Simulation summary

Within r2SCAN, Al10CuPtTi3 (space group P4/mmm) is found to have a net magnetic moment of 0.00 μB per atom.
Within r2SCAN, Sn2(AsO4)(PO4)(OH)2·2H2O (space group P-1) is found to have a net magnetic moment of 0.00 μB per atom.